[r2SCAN+rVV10] AgSbBr4 in C2/c: silver 4d occupation number per atom = 9.9, occupied Ag 4d band center relative to the valence band maximum = -2.50 eV, antimony 5s occupation number per atom = 1.9, occupied Sb 5s band center relative to the valence band maximum = -8.05 eV, antimony 5p occupation number per atom = 2.2, bromine 4p occupation number per atom = 5.4
[r2SCAN + spin-orbit coupling] monoclinic silver vanadium oxide AgVO₃ in P2₁/m: energy separation of the spin-split valence bands = 0.00 meV, linear spin-splitting coefficient for holes = 0.00 eV Å, spin splitting of the conduction band = 0.00 meV, conduction-band spin-splitting constant α = 0.00 eV Å
[r²SCAN] triclinic La₂SiO₄(CN₂) in P1̄: density of states effective mass for electrons = 11 m₀, effective density of states in the conduction band at 300 K = 9.8e+20 per cm³, energy separation between the two lowest conduction bands = 0.00 eV, hole eff. mass = 1.6 m₀, mdh* = 3.5 m₀, VB effective density of states at 300 K = 1.7e+20 per cm³
[r²SCAN] monoclinic strontium palladium neptunium sulfide SrPdNpS₃ in P2₁/m: first-neighbor distance r(Pd–S) = 2.39 Å, first-neighbor distance r(Np–S) = 2.67 Å, first-neighbor distance r(Sr–S) = 3.03 Å
[r2SCAN shifted to the HSE06 gap] BaRuVO6 in P312: computed onset energy in excess of the band gap Eg = 0.05 eV, photon energy at which the direct absorption coefficient reaches 10 μm⁻¹ = 2.64 eV, direct optical absorption coefficient α at λ = 589 nm = 0.00 per μm, photovoltaic efficiency limit of a 0.5 μm film from direct optical transitions = 15.6 %
[r2SCAN+rVV10] monoclinic C₂₆H₂₀CoN₁₀S₂ in C2/m: average Bader volume of Co = 9.2 Å^3, average Bader volume of C = 10.1 Å^3, average Bader volume of N = 13.4 Å^3, average Bader volume of H = 6.3 Å^3, average Bader volume of S = 33.4 Å^3
[r2SCAN+rVV10] triclinic CsVPS₅ in P1̄: elastic tensor component C11 = 75.2 GPa, elastic tensor component C12 = 4.5 GPa, elastic tensor component C13 = 7.1 GPa, elastic tensor component C22 = 16.0 GPa, elastic tensor component C23 = 6.5 GPa, elastic tensor component C33 = 32.3 GPa
[HSE06] CsNaTcO4 in I-4: computed lowest direct bandgap = 2.10 eV